## reactant complex of the gas-phase oxidative addition Ru(CH3)Cp(CO) + Cl2 → Ru(CH3)CpCl2(CO), singlet state
PBE0-D3(BJ)//ωB97X-D3(BJ) results
remark: not checked against measurements
relative enthalpy at 298 K (vs. separated reactants): -97.0 kJ mol⁻¹

## ZnTe (space group F-43m), in shear on (111) along [1-10], other stresses relaxed
r²SCAN results
small-strain shear modulus: 20.1 GPa

## SiF$_{3}$I adsorbed on the Co/Si-terminated CoSi$_{2}$(110) surface
r2SCAN+rVV10//rev-vdW-DF2 results
remark: the same calculation in rev-vdW-DF2 missed its lab check on binding energies
harmonic Gibbs free energy of adsorption at 10 Pa and 200 °C: 0.66 eV
harmonic Gibbs free energy of adsorption at 10 Pa and 300 °C: 0.90 eV
harmonic Gibbs free energy of adsorption at 10 Pa and 400 °C: 1.14 eV

## ruthenium oxide (space group No. 136), N hopping between interstitial positions, host O pushed off its site and replaced by N in the relaxed initial state
PBEsol + harmonic transition-state theory on rescaled r2SCAN geometries and vibrations results
remark: not checked against measurements; run without spin, though r2SCAN would give the crystal moments; most of the impurity would be trapped at vacancies, so a measured diffusivity would be lower
common logarithm of the diffusion constant in m² s⁻¹ at 100 °C: -23.8
common logarithm of the diffusion constant in m² s⁻¹ at 400 °C: -16.1
common logarithm of the diffusion constant in m² s⁻¹ at 800 °C: -12.5
apparent activation energy of the diffusion coefficient at 400 °C: 1.29 eV
log10 of the diffusion pre-exponential factor D$_{0}$ (m²/s) at 400 °C: -6.5

## cyclo[C(CH$_{3}$)CH$_{2}$CH$_{2}$CH$_{2}$CH$_{2}$]* + * → cyclo[C(CH$_{3}$)CH$_{2}$CH$_{2}$CH$_{2}$CH]* + H* on Al-terminated ZrAl$_{3}$(110) in the D0_23 structure
optB88-vdW//rev-vdW-DF2 results
remark: not checked against measurements
reaction energy with each species adsorbed separately: 0.03 eV

## non-crystalline In-Ga oxide of metal composition In:Ga = 1:2, O atom (neighbours Ga at 1.82 Å (which has 4 O), Ga at 1.94 Å (5 O), Ga at 1.96 Å (5 O); 2.17 Å from the defect) at an O vacancy (charge +2; the missing O was bonded to 2 In and 1 Ga; nearest metals Ga at 2.1 Å, In at 2.2 Å, In at 2.4 Å, Ga at 2.9 Å and Ga at 3.4 Å)
r²SCAN results
remark: not checked against measurements; a learned potential made the glass; without the cell's charged background, about 0.2 eV higher per unit of positive charge; with the core hole its sign may differ
initial-state O 1s core-level shift (CLS) from the mean O binding energy in the defect-free film: 0.10 eV
initial-state contribution to the O 1s binding energy shift, referenced to the same atom with no defect present: 0.38 eV

## electron-impact cracking of Cr(CO)$_{4}$(NH$_{3}$) gas to Cr(CO)$_{3}$(NH$_{3}$)⁺ + CO + 2e⁻
PBE0-D3(BJ)//ωB97X-D3(BJ) results
remark: not checked against measurements; a ground state's spin is unsure
reaction threshold energy from thermochemistry at 0 K: 7.66 eV

## (111) BaF$_{2}$, reaction Ba* + 2 F* + NH3(g) → Ba vacancy + BaF2(NH3)(g) at a top Ba atom (originally bonded to 7 F), 1.48 nm² surface cell
HSE06-D3(BJ)//r2SCAN+rVV10 results
remark: not checked against measurements
overall reaction energy per atom removed: 5.19 eV